Calculated properties

B12GeC2 (Cm), +2.4% uniaxial strain parallel to [001]
functional: GLLB-SC
remark: doubtful
hole conductivity effective mass (directional harmonic mean): 0.793 m₀

Sb3ScSe2Te4, atomically thin sheet, in the unit cell of Sb3GaSe2Te4
functional: PBE
hole conductivity effective mass (directional harmonic mean): 0.793 m₀

KScO2 (I41/amd)
functional: LDA (VWN)
remark: doubtful
hole conductivity effective mass (directional harmonic mean): 2.029 m₀

InCrBr3 (P21/c), -1% (001) biaxial strain
functional: rev-vdW-DF2
remark: doubtful: the gap is so narrow that the bands may be inverted
hole conductivity effective mass (directional harmonic mean): 1.515 m₀